- Si vacancy near the interface of SiO2 on the (1-100) face of 4H-SiC, 0.2 Å deep in the 4H-SiC at interface 2, bonded to 3 C atoms and 1 O atoms: DFT-r2SCAN (remark: one site in one model; shallow levels aren't counted; the defect moves or rebonds away from this site; a broken-symmetry spin state) stable charge state at the VBM of 4H-SiC 2 e, q(EF = EC), 4H-SiC -2 e